formula & symmetry & system & theory & remark & result & observed \\
\hline
tetragonal Ir2Co4AlGa5 & I4/mmm & - & DFT (PBEsol) & - & DOS within ~0.4 eV of EF 0.451 states/eV per atom; spin polarization near the Fermi level 10.22 %; maximum atom-resolved spin moment 0.276 μB & - \\
tetragonal AgCd2GaSe4 & I-42m & - & DFT (PBEsol) & without LO-TO splitting & ω_max(Γ) 234 cm^-1 & - \\
hexagonal Ti6ZnSb2 & P-62m & - & r2SCAN meta-GGA & - & basal-plane ρe-ph at 300 K 137.0 μΩ cm; e-ph resistivity at 300 K (I ∥ c) 24.02 μΩ cm; electron-phonon coupling strength λ 0.205; electron mean free path at 300 K 4.815 nm & - \\
cubic Cu7Ge & Fm-3m & - & r2SCAN meta-GGA & - & room-temperature resistivity 6.3 μΩ cm & - \\
triclinic BaCu2TiS3Se & P1 & - & HSE06 hybrid DFT & - & theoretical band gap 1.92 eV & - \\
scheelite-type yttrium vanadate & I41/a & uniaxial strain ∥ [001]: -1% & HSE06 hybrid DFT & - & theoretical direct band gap 4.391 eV & unstrained YVO4 (I41/amd): band gap 3.5 eV (host of activated phosphor) \\
tetragonal AuInGa2 & P4/mmm & lattice fixed to that of AuInSn2 & DFT (PBEsol) & doubtful & average Fermi velocity 8.273 10⁵ m/s & - \\
ScCo2Ag & P4/mmm & - & DFT-LDA & - & enthalpy of formation -0.05 eV atom⁻¹ & - \\
triclinic Ta2NbRu3Ni3Cu3 & P-1 & - & SevenNet-0 (machine-learned potential) & doubtful: it relaxed to a cell whose proportions differ from the given one's by over 8% & average volume per atom 13.8 Å³ per atom & - \\
hexagonal TiNiIn & P-62m & - & MACE-MPA-0 (machine-learned potential) & - & average volume per atom 16.1 Å³ per atom & - \\
RaTe & Fm-3m & - & r2SCAN meta-GGA & without LO-TO splitting & ω_max(Γ) 80 cm^-1 & - \\
monoclinic AlB3P3As & Pm & - & PET-OMAD-S (machine-learned potential) & - & K0 125 GPa & - \\